Computed values

As (arsenic), 2D slab, biaxially strained in plane by +2% by LDA (remark: doubtful) → work function 4.3 eV
NiO, sheet by HSE (remark: doubtful: this k-mesh is coarse for a metal) → work function 4.9 eV
ordered Hf0.5Ti0.5Te3, 2D slab by rSCAN (remark: doubtful) → work function 5.0 eV
TaSSe, sheet, +2% biaxial strain in its plane by r²SCAN (remark: doubtful) → work function 5.9 eV
NbWS4, 2D slab by GGA-PBEsol → work function 6.0 eV
AgF2, sheet by GGA-PBEsol → work function 6.9 eV
SnSeTe, 2D slab by GGA-PBEsol (remark: doubtful) → work function 5.3 eV
TaMoS4, 2D slab by LDA → work function 6.2 eV
ZrSnSe4, 2D slab, at the lattice parameters of TiSnSe4 by WC → work function 5.6 eV
TaSnTe4, 2D slab, biaxially strained in plane by +3% by GGA-PBE → work function 5.2 eV
InBiPCl, 2D slab by GGA-PBEsol (remark: doubtful) → work function 5.1 eV
ZnAl2S4, sheet by LDA (remark: doubtful) → work function 6.8 eV
ZrSeTe, 2D slab, uniaxially strained in-plane by +1%, normal to a shortest lattice vector by GGA-PBEsol → work function 5.0 eV
NbSe2, sheet by GGA-PBE → work function 5.5 eV
Ti2Sn2S7Se, 2D slab by MS2 (remark: doubtful) → work function 6.3 eV
SnMoSe4, 2D slab, ΔL/L0 = +2.4% along the in-plane direction orthogonal to a shortest lattice vector, other dimensions clamped by RPBE → work function 5.2 eV
ZnGeSe3, sheet by LDA (remark: doubtful) → work function 6.3 eV
TaS2, sheet, -2.4% biaxial strain in its plane by GGA-PBE → work function 5.9 eV
SnHfSSe3, sheet by PW91 (remark: doubtful) → work function 6.0 eV
C (carbon), 2D slab, biaxially strained in plane by +0.8% by SCAN (remark: doubtful) → work function 4.3 eV
NbSSe, 2D slab, at the lattice parameters of MoSSe by rSCAN (remark: doubtful) → work function 6.0 eV
RuOCl2, 2D slab, biaxially strained in plane by +2% by MS2 → work function 6.2 eV
WReS3Se, 2D slab by r²SCAN (remark: doubtful) → work function 4.2 eV
VSSe, 2D slab by GGA-PBEsol (remark: doubtful) → work function 5.5 eV
SnHfS2Se2, 2D slab by RPBE (remark: doubtful) → work function 6.0 eV
NbSnSe2Te2, 2D slab, biaxially strained in plane by +1.2% by MS2 (remark: doubtful) → work function 5.1 eV
HfMoSe4, sheet, on the lattice of VMoSe4 by vdW-DF-cx → work function 5.6 eV
PbSnGeTe4, 2D slab by PW91 (remark: doubtful) → work function 5.2 eV
FeTaSe4, 2D slab, +3.6% uniaxial strain along the shortest lattice vector by GGA-PBE → work function 4.8 eV
Mn2AsPTe6, 2D slab by GGA-PBEsol (remark: doubtful) → work function 4.3 eV
AlGaMgS4, 2D slab by r²SCAN (remark: doubtful) → work function 7.6 eV
LaI2, sheet by LDA → work function 4.0 eV